RhNi₃Al₄ (P4/mmm, no. 123), point defect Pd_Rh, 1-in-4 replacement / MACE-MPA-0 (machine-learned potential) / substitution energy E_sub: 0.47 eV
double perovskite Sr₂AlTaO₆ (Fm-3m, no. 225), point defect Se_Ta, 1-in-4 replacement / GGA-PBEsol / substitution energy E_sub: 9.46 eV
Pd₉CuBi₂ (P4/mmm, no. 123), point defect Pb_Bi, 1-in-4 replacement / GGA-PBEsol / substitution energy E_sub: 0.06 eV
Zr5TaN6 (Pm), As substituting for N (next to 1 Ta and 5 Zr), 1 in 12 / WC (remark: doubtful: it includes the strain energy of another functional's geometry) / substitution energy E_sub: 5.50 eV
Sn₃O₄ (P2₁/c, no. 14), point defect Ir_Sn (6-fold site), 1-in-12 replacement / optB88-vdW (remark: doubtful: it includes the strain energy of another functional's geometry) / substitution energy E_sub: 2.68 eV
alpha-TiCr₂, point defect Ag_Ti, 1-in-8 replacement / MACE-MPA-0 (machine-learned potential) / substitution energy E_sub: 1.56 eV
YSc₄In₃N₈ (C2/m, no. 12), point defect C_N (next to 2 In, 2 Sc and 2 Y), 1-in-16 replacement / r²SCAN / substitution energy E_sub: 3.81 eV
Hf₂IrNi₃Si₄ (P-4m2, no. 115), point defect Zr_Hf, 1-in-8 replacement / r²SCAN / substitution energy E_sub: -0.36 eV
Pd₂CuSn (P4/mmm, no. 123), point defect As_Sn, 1-in-8 replacement / HSE / substitution energy E_sub: 1.00 eV
Au₇In₆Sn₂ (R3, no. 146), point defect Ge_Sn (10-fold site), 1-in-4 replacement / OFR2 (remark: doubtful: it includes the strain energy of another functional's geometry) / substitution energy E_sub: 0.20 eV
CaScNi₂Al₄ (Amm2, no. 38), point defect Cd_Ca, 1-in-4 replacement / r2SCAN+rVV10 / substitution energy E_sub: 0.82 eV
InGa₅P₄As₂ (C222, no. 21), point defect Si_As, 1-in-4 replacement / r2SCAN+D3(BJ)-ATM / substitution energy E_sub: 1.70 eV